MACE-MPA-0 (machine-learned potential) predicts that ZrTiNbN3 (Imm2, no. 44) (biaxial ε_∥ = +1.6%, (001) plane) has an E_strained − E_unstrained of 6.599 meV atom⁻¹ and an average of the two in-plane principal stresses (tension taken as positive) of 5.928 GPa.
MACE-MPA-0 (machine-learned potential) gives EuRu2GaAs (I4mm, no. 107) (biaxial ε_∥ = +0.75%, (001) plane) an E_strained − E_unstrained of 1.017 meV atom⁻¹ and an average of the two in-plane principal stresses (tension taken as positive) of 1.143 GPa.